First-principles data

| compound | space group | method | remark | result |
|---|---|---|---|---|
| Ca₂MgScSe₄ | P2/m, No. 10 | DFT (r2SCAN) | - | elastic stiffness constant C46 11.5 GPa |
| Ni8IrPt2 | P-1 | DFT (r2SCAN) | - | nearest-neighbour spacing d(Ni–Ni) 2.47 Å; Ni–Pt nearest-neighbor distance 2.53 Å; Ni–Ir nearest-neighbor distance 2.54 Å |
| BaAm₂S₄ | Pnma, No. 62 | r2SCAN+rVV10 | - | S 3p-band center vs. E_F (occupied states) -2.59 eV |
| Sr₂ScZrO₆ | P2₁/c, No. 14 | DFT (r2SCAN) | - | shear modulus μ 67.5 GPa; tensile modulus 174 GPa; Poisson's ratio ν 0.29; mass density 4.90 g/cm^3; incompressibility K 139 GPa; elastic anisotropy (universal index) 0.10 |
| RhAl₇ | Fm3̄m, No. 225 | DFT (r2SCAN) | metallic, and in good metals electrons carry most of the heat | bulk modulus divided by modulus of rigidity 2.68; longitudinal sound velocity 6.69 km/s; transverse wave speed c_T 3.34 km/s; average sound speed v_avg 3.75 km/s; θ_D 452 K; minimum lattice thermal conductivity κ_min 1.2 W/(m K) |
| Fr₂PdAs₂ | Cmcm, No. 63 | r2SCAN+rVV10 shifted to the HSE06 gap | - | refractive index n (λ → ∞) 2.76; high-frequency relative permittivity 7.61; n(589 nm) 4.16; birefringence in the long-wavelength limit 0.261; birefringence (λ = 589 nm) 1.769; photon energy hν at the 1 per micron onset of direct absorption 1.96 eV |
| La₃Ni₆Zn₅ | Immm, No. 71 | DFT (r2SCAN) | - | average volume per atom 16.9 Å³/atom |
| C₄H₁₂N₄O₇Zn | P1̄, No. 2 | r2SCAN+rVV10 | - | effective mass of electrons 21.00 m_e |
| C10H12N4O2SZn | P-1 | r2SCAN+rVV10 | - | ΔE_f -0.23 eV atom⁻¹ |
| Zr₂VS₄ | C2/m, No. 12 | DFT (r2SCAN) | - | ρλ along the worst axis 56.9 ×10⁻¹⁶ Ω m² |
| La₂Rh₅As₂ | P4/mmm, No. 123 | DFT (r2SCAN) | - | imaginary part of the interband dielectric function at 0.5 eV 43; imaginary part of the interband dielectric function at 0.75 eV 60; imaginary part of the interband dielectric function at 1 eV 51; imaginary part of the interband dielectric function at 1.25 eV 44; imaginary part of the interband dielectric function at 1.5 eV 29; imaginary part of the interband dielectric function at 2 eV 17 |
| Ba₄BiSe₂ | I4₁/amd, No. 141 | r2SCAN+rVV10 | - | DOS at the Fermi level 0.42 per eV per atom |
| CsRbMnBr₄ | P2₁/m, No. 11 | r2SCAN+U+rVV10 | - | Mn–Br nearest-neighbor distance 2.48 Å; Rb–Br nearest-neighbor distance 3.43 Å; Cs–Br nearest-neighbor distance 3.58 Å |
| CuP₂O₆ (copper metaphosphate) | C2/c, No. 15 | DFT (r2SCAN) | - | conduction-band effective mass along a 5.1 m_e; electron effective mass along the b axis 6.7 m_e |
| Y₄Rh₃Ga | Pmm2, No. 25 | DFT (r2SCAN) | - | ε′(633 nm) -4.4; ε_2 at 633 nm 19 |
| Cs2HgMoCl6 | R-3m | r2SCAN+U+rVV10 | - | 3p-projected electron count per Cl site in the occupied bands 5.6; normalized first moment of the occupied Cl 3p projected density of states about the VBM -3.85 eV |
| FrV₂SbO₈ | P3̄, No. 147 | DFT (r2SCAN) | - | average volume per atom 18.0 Å³/atom |
| TaNb6Co6 | R-3m | DFT (r2SCAN) | - | logarithmic derivative of the magnetic moment with respect to volume 10.4; incompressibility K 175 GPa |
| Co3Ni2Rh2 | C2/m | DFT (r2SCAN) | - | V_zz at the Ni nucleus -0.63 ×10²¹ V/m²; η of the EFG at Ni 0.48; size of the Ni NMR quadrupolar coupling C_Q 2.48 MHz; highest pure quadrupole resonance frequency of nickel 1.29 MHz; V_zz at the Rh nucleus -1.23 ×10²¹ V/m²; η of the EFG at Rh 0.41 |
| Na₂IrCuH₆ | P3̄m1, No. 164 | r2SCAN shifted to the HSE06 gap | - | ordinary index n_o at 589 nm (E ⊥ c) 1.89; refractive index n in the crystallographic c direction at λ = 589 nm 2.29 |
| Cs₂InBr₅ | I4mm, No. 107 | r2SCAN+rVV10 | - | E_above_hull 42 meV per atom; cohesive energy of the solid 3.01 eV atom⁻¹; mass density 4.05 g/cm^3 |
| Sr₂Al₂Br | R3̄m, No. 166 | r2SCAN+rVV10 | - | plasma frequency ω_p 2.24 eV; rms Fermi velocity ⟨v_F²⟩^(1/2) 4.06 ×10⁵ m/s; product of resistivity and mean free path 40.6 ×10⁻¹⁶ Ω m²; smallest principal plasma frequency 1.49 eV; largest principal value of ω_p 2.53 eV; ρλ product along the best axis 31.9 ×10⁻¹⁶ Ω m² |
| DyY₃N₄ | Pm3̄m, No. 221 | DFT (r2SCAN) | - | average volume per atom 14.7 Å³/atom |
| BaPdHfSe₃ | Cmcm, No. 63 | hybrid DFT (HSE06) | - | theoretical direct band gap 0.51 eV; theoretical band gap with SOC 0.45 eV; theoretical smallest direct gap including spin–orbit coupling (SOC) 0.48 eV |